1. am-Ta2O5 with a surface OH concentration of 4.7 per nm², C atom (in C3H8AlO2; bonded to 3 H and C; one of 2 alike) of the adsorbed product of the step O-AlMe(OiPr)* + H2O → O-Al(OH)(OiPr)* + CH4 (earlier: AlMe2(OiPr) monomer binds at O-H and loses Me as CH4), adsorbed at an areal density of 0.79/nm²: HSE06 ΔSCF on r2SCAN+rVV10 geometries (remark: its lab check passed, but had no case like this; one small patch, and a learned potential made the glass; the surface is metastable, as it has a lower form; the product may have lower forms) BE(C 1s) relative to E_vac of the surface prior to adsorption (single-line experimental calibration) 289.20 eV
2. hydroxylated m-ZrO2(-111) slab with 4.5 bridge-bonded OH per nm² of surface, surface O atom (bonded to H and Zr, and to C of the adsorbate; 0.8 Å above the adsorbate-free surface's top heavy atom) beside intact adsorbed MeCHO, adsorbed at an areal density of 0.75/nm²: r2SCAN+rVV10 (remark: a bond of the surface opens) bond distance R(O–H) 0.97 Å, bond distance R(O–Zr) 2.32 Å, O–C(ads) bond length 1.49 Å